{"compound": "TaRhPd", "space_group": "Cmcm", "method": "r2SCAN meta-GGA", "ε_2^inter(0.5 eV)": 31, "ε_2^inter(0.75 eV)": 32, "ε_2^inter(1 eV)": 22, "ε_2^inter(1.25 eV)": 21, "ε_2^inter(1.5 eV)": 22, "ε_2^inter(2 eV)": 26}
{"compound": "TiPt3Al2", "space_group": "P-3m1", "method": "r2SCAN meta-GGA", "ε_2^inter(0.5 eV)": 89, "ε_2^inter(0.75 eV)": 48, "ε_2^inter(1 eV)": 34, "ε_2^inter(1.25 eV)": 25, "ε_2^inter(1.5 eV)": 21, "ε_2^inter(2 eV)": 16}
{"compound": "spinel Yb2MnS4", "method": "r2SCAN meta-GGA", "ε_2^inter(0.5 eV)": 20, "ε_2^inter(0.75 eV)": 11, "ε_2^inter(1 eV)": 3.6, "ε_2^inter(1.25 eV)": 2.9, "ε_2^inter(1.5 eV)": 2.2, "ε_2^inter(2 eV)": 2.1}
{"compound": "SrRhCu2Ga4", "space_group": "R-3m", "method": "r2SCAN meta-GGA", "ε_2^inter(3 eV)": 10, "ε_2^inter(5 eV)": 9.0}
{"compound": "TiVFe2", "space_group": "Fm-3m", "method": "r2SCAN meta-GGA", "ε_2^inter(0.5 eV)": 42, "ε_2^inter(0.75 eV)": 37, "ε_2^inter(1 eV)": 30, "ε_2^inter(1.25 eV)": 27, "ε_2^inter(1.5 eV)": 26, "ε_2^inter(2 eV)": 19}
{"compound": "Sc4MnRh5", "space_group": "P4/mmm", "method": "r2SCAN meta-GGA", "ε_2^inter(0.5 eV)": 90, "ε_2^inter(0.75 eV)": 67, "ε_2^inter(1 eV)": 44, "ε_2^inter(1.25 eV)": 32, "ε_2^inter(1.5 eV)": 20, "ε_2^inter(2 eV)": 11}
{"compound": "ScZrAu2", "space_group": "P4/mmm", "method": "r2SCAN meta-GGA", "ε_2^inter(3 eV)": 7.7, "ε_2^inter(5 eV)": 7.4}
{"compound": "Mn2Si", "space_group": "P-62m", "method": "r2SCAN meta-GGA", "ε_2^inter(3 eV)": 14, "ε_2^inter(5 eV)": 7.1}